DFT results

rhombohedral ZrLa2CaO6 (R-3, no. 148), (11-20) face, 8.9 Å film; HSE06; electron affinity (EA): 1.45 eV
orthorhombic Ga3In2AsSb4 (Imm2, no. 44), (100) face, 8.7 Å film; WC; electron affinity (EA): 3.81 eV
hexagonal CdPbSe2 (P63mc, no. 186), (10-10) face, 11.0 Å film; HSE06@PBE; electron affinity (EA): 3.76 eV
orthorhombic sodium copper trifluoride (Pnma, no. 62), (100) face, 11.1 Å film; TASK; electron affinity (EA): 5.41 eV
ScIn2N3 (P3m1), (11-20) surface, 3.5 Å film; HSE06; electron affinity (EA): 2.78 eV
alpha-magnesium chloride, two-dimensional crystal, 1 layer; LDA; electron affinity (EA): 2.96 eV
trigonal ZnLiNaTe2 (P3m1, no. 156), (11-20) face, 11.0 Å film; r2SCAN; electron affinity (EA): 2.96 eV
monoclinic In5NP2As2 (Cm, no. 8), (010) face, 4.1 Å film; HSE06; electron affinity (EA): 3.40 eV
orthorhombic lithium thioindate, (100) face, 13.8 Å film; LDA; electron affinity (EA): 4.49 eV
orthorhombic AgNaN2O4 (Fdd2, no. 43), (100) face, 7.7 Å film; r2SCAN; electron affinity (EA): 3.40 eV
orthorhombic SbAsTe3 (Pnma, no. 62), two-dimensional crystal, 1 layer; PBEsol+D3; electron affinity (EA): 3.90 eV
tetragonal HgFr2F2Cl2 (I4/mmm, no. 139), (100) face, 9.9 Å film; PBEsol; electron affinity (EA): 3.12 eV
tetragonal CsClF (I4/mmm, no. 139), (110) face, 9.0 Å film; PBEsol; electron affinity (EA): 2.90 eV
tetragonal cesium uranate (I4/mmm, no. 139), (100) face, 10.9 Å film; r2SCAN; electron affinity (EA): 2.29 eV
rhombohedral Pb5S3Te2 (R-3m, no. 166), (010) face, 4.3 Å film; LDA; electron affinity (EA): 3.66 eV
hexagonal lanthanum platinum bismuthide (P63mc, no. 186), (11-20) face, 4.7 Å film; PBEsol; electron affinity (EA): 3.73 eV